Computed values

| Crystal | Symmetry | System | Method | Minimum MLIP antisite pair formation energy (cells relaxed with the MLIP, not with DFT) [eV] | MLIP energy of the most stable alternative ordering relative to the crystal (smallest cells, or any cell if clearly below the crystal, relaxed with the MLIP but not DFT) [meV atom⁻¹] |
|---|---|---|---|---|---|
| LiCu2 | Fd-3m | pair: Cu Li | a learned potential | 0.64 | 87 |